Formula  Symmetry  Case  Theory  Remark  Result
reaction N2* → 2 N* on Hf/N-terminated HfN(100)  -  -  RPBE//rev-vdW-DF2  not checked against measurements; the program warned about an electronic state  reaction energy E$_{rxn}$, non-interacting separate adsorbates 1.56 eV
Co1 Si2  Fm$\bar{3}$m, no. 225  randomly placed Si vacancies, concentration 4% on the silicon sublattice, 2.9 per 100 sites overall  DFT (PBEsol)  -  density of states at the Fermi level 0.36 states/(eV atom)
clean molybdenum (110) surface  -  butanal adsorbed, A = 1.12 nm² per cell  optB88-vdW//r2SCAN+rVV10  not checked against measurements  molecular ΔE$_{ads}$ (negative for binding) -2.25 eV
an extra Al atom in amorphous SiO2  -  mean over cells' lowest sites  r2SCAN meta-GGA  not checked against measurements; a learned potential made the glass  transition level ε(3+/1+) measured from the VBM 1.62 eV; transition level ε(1+/0) measured from the VBM 4.11 eV
HfSiO4  I41/amd  vacancy of O next to interstitial H, charge -1, C1 symmetry, local vibrational mode: the highest of 2  HSE06 at r2SCAN's lattice  -  mode frequency (harmonic) 1560 cm-1
Cu$_2$O(100) slab with 5.6 bridge-bonded OH per nm² (native Cu oxide model)  -  reaction O-H* + Hf(NMe2)4 → O-Hf(NMe2)3* + HNMe2 (Hf(NMe2)4 = tetrakis(dimethylamido)hafnium) at a full inhibitor layer of 3-hexyne (bound by hexyne + H* → C6H11*; 2.8 per nm²), less one molecule per cell,, A = 1.43 nm² per cell  r2SCAN+rVV10  -  H–N distance between the reacting atoms in the transition state 1.12 angstrom; Hf–O distance between the reacting atoms in the transition state 3.03 angstrom; O–H distance between the reacting atoms in the transition state 1.40 angstrom; Hf–N distance between the reacting atoms in the transition state 2.21 angstrom
underdense amorphous InGaZnO$_4$ of density 4.75 g/cm³  -  O atom (of a hydroxyl; neighbours Ga at 1.88 Å (which has 4 O), In at 2.14 Å (5 O); H at 1.002 Å; 1.0 Å from the defect) at interstitial H (charge -1; as a hydroxyl; nearest metals Ga at 2.4 Å, Zn at 2.7 Å, In at 2.7 Å, In at 2.9 Å and Ga at 2.9 Å)  r2SCAN meta-GGA  such values missed their lab check; a learned potential made the glass; it may ionize in a larger cell; metals trap two of the electrons, and in HSE06 such forms are almost never as stable as charge +1  ¹⁷O quadrupolar coupling constant C_Q 6.56 MHz; quadrupolar asymmetry parameter η$_Q$ 0.31
gas-phase reaction Se(NMe2)2 → SeH(NMe2) + MeN=CH2  -  -  transition-state theory on ωB97M-V//PBE0-D3(BJ)  not checked against measurements  base-10 logarithm of the high-pressure limiting rate constant (in s⁻¹) at 200 °C -10.0; base-10 logarithm of the high-pressure limiting rate constant (in s⁻¹) at 300 °C -5.8; base-10 logarithm of the high-pressure limiting rate constant (in s⁻¹) at 400 °C -2.8
process H$_2$CS(g) + e⁻ → CH$_2$(g) + S⁺(g) + 2e⁻  -  -  B2GP-PLYP-D3(BJ)//ωB97X-D3(BJ)  not checked against measurements  reaction threshold energy from thermochemistry at 0 K 15.73 eV
C54 TiSi2  Fddd  Ta migration by the vacancy mechanism, path: the lowest for long-range travel, on Ti's site, paired with a vacancy of Ti  DFT (PBEsol)  not checked against measurements  migration barrier E$_m$ 4.95 eV
clean ruthenium (0001) surface  -  inhibitor layer of 2,2,6,6-tetramethyl-3,5-heptanedione (enol) (bound by Hthd → C11H19O2* + ½ H2), A = 1.57 nm² per cell  r2SCAN+rVV10  this method missed its lab check on layers' densities and losses  coverage-dependent reaction energy per added molecule (0 to 0.6 molecules per nm²) -2.43 eV; coverage-dependent reaction energy per added molecule (0.6 to 1.3 molecules per nm²) -2.01 eV; coverage-dependent reaction energy per added molecule (1.3 to 1.9 molecules per nm²) -0.46 eV; coverage-dependent reaction energy per added molecule (1.9 to 2.5 molecules per nm²) 1.69 eV
Ce-doped m-Hf$_{0.5}$Zr$_{0.5}$O$_2$ (P21/c), 12.5 cat% Ce  -  σ = 0, single SQS configuration, Hf$_{14}$Zr$_{14}$Ce$_4$O$_{64}$  DFT-LDA  not checked against measurements  one third of the trace of the optical dielectric tensor 5.43